1. rupture of the Sn–N bond of SnF₃-NHSn(OH)₃ (a molecular model of the oxidised surface of tin nitride) by the OH⁻ anion in water, 3 more waters included explicitly, 1 mol dm⁻³ etchant, proceeds by hydrolysis: ωB97M-V/SMD//B3LYP-D4 (remark: this method missed its lab check; no saddle was found, so a constrained structure stands in for it; includes the metal's uptake of water; the metal may hold too few waters; forms with a further bridge, which can be much lower, were left out) free energy barrier to Sn–N bond breaking measured from the isolated reactants at 25 °C -159.7 kJ/mol
2. the aqueous cleavage of the Si-Br bond of Si(SiH3)3-Br (a cluster model of silicon after a halogen's etch) by OH⁻, 4 further explicit waters, etchant at 1 mol/L, direct path with no adduct: ωB97M-V/SMD//B3LYP-D4 (remark: this method missed its lab check; no saddle was found, so a constrained structure stands in for it) activation free energy with respect to the isolated reactants at 25 °C (Si–Br scission with Si–O formation and H transfer) 30.6 kJ/mol
3. aqueous cleavage of the Hf-O bond of Hf(OH)3-OY(OH)2(H2O) (a cluster model of doped or mixed HfO2) by water, hydrolysis pathway, in pure water, 3 extra water molecules treated explicitly: PBE0-D3(BJ)/SMD//B3LYP-D4 (remark: this method missed its lab check; includes the metal's uptake of water; the metal may hold too few waters; forms with a further bridge, which can be much lower, were left out) free energy barrier to Hf–O bond breaking measured from the isolated reactants at 25 °C -40.8 kJ/mol, free energy of the product complex with respect to the isolated reactants at 25 °C -62.3 kJ/mol